Computed values

Compound & Space group & System & Method & Remark & Result \\
\hline
AlNb₂C MAX phase & - & Co as a dilute alloying solute & r2SCAN & it replaces Al & E_sol at the solubility limit 1.92 eV; volume change ΔV 1.6 Å³ per solute atom; solute magnetic moment 2.0 μB \\
fluorite-type cobalt disilicide & Fm3̄m, #225 & Mo as a dilute alloying solute & r2SCAN & it replaces Si & E_sol at the solubility limit 1.40 eV; volume change ΔV 6.0 Å³ per solute atom \\